DFT results

formula & system & theory & remark & shortest bond length Ta-Ta [Å] & longest bond length Ta-Ta [Å] & shortest bond length Ta-C (to the adsorbate) [Å] & longest bond length Ta-C (to the adsorbate) [Å] & bond length Ta-O (to the adsorbate) [Å] \\
\hline
bare Ta(110) surface & surface Ta atom (bonded to 10 Ta, and to 2 C and O of the adsorbate; level with the adsorbate-free surface's top heavy atom) beside the adsorbed product of the step W(CO)5* → W(CO)4* + CO* (earlier: W(CO)6 dissociates at its bond to CO), coverage 0.81 per nm² & r2SCAN+rVV10 & the product may have lower forms & 2.73 & 3.65 & 2.01 & 2.22 & 2.27 \\